caesium hexachloroosmate (Cs2OsCl6) (I4/mmm)
functional: r2SCAN+rVV10
average Bader volume of Cs: 34.7 Å^3
average Bader volume of Os: 13.7 Å^3
average Bader volume of Cl: 29.2 Å^3

C8H28Cl8N4O2Sn (P-1)
functional: r2SCAN+rVV10
average Bader volume of N: 10.5 Å^3
average Bader volume of H: 4.1 Å^3
average Bader volume of Sn: 12.4 Å^3
average Bader volume of C: 7.6 Å^3
average Bader volume of O: 18.5 Å^3
average Bader volume of Cl: 31.0 Å^3

FeNi9Cu2 (P4/mmm)
functional: DFT-r2SCAN
average Bader volume of Fe: 9.9 Å^3
average Bader volume of Ni: 10.9 Å^3
average Bader volume of Cu: 10.5 Å^3

Sr3Fe2Cu2As4 (strontium iron copper arsenide) (P2/c)
functional: DFT-r2SCAN
average Bader volume of Sr: 18.8 Å^3
average Bader volume of Fe: 15.0 Å^3
average Bader volume of Cu: 17.7 Å^3
average Bader volume of As: 29.7 Å^3

C10H8N4I4 (P-1)
functional: r2SCAN+rVV10
average Bader volume of C: 9.9 Å^3
average Bader volume of H: 6.1 Å^3
average Bader volume of N: 14.2 Å^3
average Bader volume of I: 45.1 Å^3

BaCm2Si2S8 (Cc)
functional: DFT-r2SCAN
average Bader volume of Ba: 27.1 Å^3
average QTAIM atomic volume of Cm: 20.2 Å^3
average Bader volume of Si: 5.5 Å^3
average Bader volume of S: 30.2 Å^3

Na4Ca2SiAs4 (Cc)
functional: r2SCAN+rVV10
average Bader volume of Na: 10.7 Å^3
average Bader volume of Ca: 14.8 Å^3
average Bader volume of Si: 13.3 Å^3
average Bader volume of As: 45.0 Å^3

Ba3TaNb4O15 (P4/mbm)
functional: DFT-r2SCAN
average Bader volume of Ba: 22.5 Å^3
average Bader volume of Ta: 9.0 Å^3
average Bader volume of Nb: 9.2 Å^3
average Bader volume of O: 13.7 Å^3

Sr2Pt3Zn6 (P-62m)
functional: DFT-r2SCAN
average Bader volume of Sr: 18.0 Å^3
average Bader volume of Pt: 27.6 Å^3
average Bader volume of Zn: 16.2 Å^3

C13H15N3O3 (Cc)
functional: r2SCAN+rVV10
average Bader volume of C: 8.9 Å^3
average Bader volume of H: 5.2 Å^3
average Bader volume of O: 16.9 Å^3
average Bader volume of N: 15.2 Å^3

Au2CuAl intermetallic (P4/mmm)
functional: DFT-r2SCAN
average Bader volume of Au: 21.4 Å^3
average Bader volume of Cu: 11.2 Å^3
average Bader volume of Al: 6.8 Å^3

ZnSnSb2 (I-42d)
functional: r2SCAN+rVV10
average Bader volume of Zn: 18.9 Å^3
average Bader volume of Sn: 30.2 Å^3
average Bader volume of Sb: 37.6 Å^3

BaFeO3 (Cmcm)
functional: r2SCAN+U
average Bader volume of Ba: 22.8 Å^3
average Bader volume of Fe: 6.6 Å^3
average Bader volume of O: 12.7 Å^3

SrZrWO6 (strontium zirconium tungsten oxide) (P-31c)
functional: DFT-r2SCAN
average Bader volume of Sr: 17.8 Å^3
average Bader volume of Zr: 10.2 Å^3
average Bader volume of W: 8.6 Å^3
average Bader volume of O: 15.8 Å^3

Mg2Fe3O8 (C2/m)
functional: r2SCAN+U
average Bader volume of Mg: 5.1 Å^3
average Bader volume of Fe: 6.8 Å^3
average Bader volume of O: 13.2 Å^3

BaCu4SbP2 (P4/mmm)
functional: DFT-r2SCAN
average Bader volume of Ba: 25.6 Å^3
average Bader volume of Cu: 14.0 Å^3
average Bader volume of Sb: 24.7 Å^3
average Bader volume of P: 22.8 Å^3